VMo2P3 (P-62m); r2SCAN; formation energy: -0.77 eV per atom
CaRe2Si2 (I4/mmm); the learned potential PET-MAD, at its own relaxed structure and not DFT's; volume in a learned potential, at its own relaxed structure: 17.04 Å³ per atom; formation energy in a learned potential, at its own relaxed structures: -0.322 eV per atom; energy above rivals in a learned potential, at its own relaxed structures: 97 meV per atom
AgBiGe3Te5 (R3m); HSE06; theoretical least direct gap: 1.10 eV
Ba2PbCl6 (Fmm2); HSE06; theoretical least direct gap: 4.77 eV; theoretical band gap with spin-orbit coupling: 3.97 eV
RbNa2Bi (Pmmn); r2SCAN+rVV10; net magnetic moment: 0.00 μB per atom
Sr7NiGe (P-6m2); r2SCAN; density: 3.04 g/cm³; energy above competing phases: 31 meV/atom; cohesive energy: 2.54 eV/atom; states at Fermi level: 0.67 per eV per atom
Rb2Pb2O3 (I2_13); HSE06; theoretical band gap: 2.54 eV
RaPoO3 (P2_1/c); r2SCAN+rVV10; formation energy: -1.99 eV per atom
Li4CoAl3O8 (R-3m); r2SCAN; static dielectric constant: 11.4
Li3NiMnO5 (C2/m); r2SCAN+U; largest atomic moment: 2.61 μB; magnetisation: 0.00 T; lead of parallel spins over the best other order: -15 meV per magnetic atom
Na3Li2Bi4 (I4/mmm); r2SCAN+rVV10; density: 6.67 g/cm³; energy above competing phases: 20 meV/atom; cohesive energy: 2.29 eV/atom; states at Fermi level: 0.25 per eV per atom
AgScS2 (R3m); r2SCAN, of the electrons alone, at long wavelengths; birefringence: 0.088; refractive index: 2.744
LaMg2Si2 (I4/mmm); r2SCAN; highest vibration at Γ, without the longitudinal shift: 366 cm⁻¹; lowest optical vibration: 133 cm⁻¹; frequency of La in step with its own copies: 94 cm⁻¹
Mo2Tc3Ag3Zn4 (P4/mmm); r2SCAN; density: 9.78 g/cm³; cohesive energy: 3.63 eV/atom; states at Fermi level: 0.543 per eV per atom
pyrochlore Mn2In2O7; r2SCAN+U; volume: 10.5 Å³ per atom
NaPd3N (Pm-3m); r2SCAN; net magnetic moment: 0.00 μB per atom
NaTa2O5 (Cmmm); r2SCAN+rVV10, from the optical spectrum; plasma energy of the free electrons: 3.85 eV
P4O7S (Cm); r2SCAN+rVV10; volume: 17.6 Å³ per atom
Bi2OS2 (P4/nmm); rev-vdW-DF2; net magnetic moment: 0.00 μB per atom
In2(BF4)F (P-1); an independent-particle absorption spectrum (r2SCAN, shifted to HSE06's gap); birefringence at 589 nm: 1.112; refractive index at 589 nm: 2.22; theoretical height of the onset of absorption above the band gap: 0.15 eV
HgGaF4 (P-1); HSE06, on the structure from r2SCAN, of the electrons alone, at long wavelengths; birefringence in HSE06: 0.223; refractive index in HSE06: 1.639
Cs2Sr2W3O12 (P2_13); r2SCAN; net magnetic moment: 0.00 μB per atom
Cs2WO4 (Pnma); r2SCAN+rVV10; density: 5.40 g/cm³; energy above competing phases: -115 meV/atom; cohesive energy: 5.45 eV/atom
PbPtI6 (P312); optB86b-vdW; volume: 41.1 Å³ per atom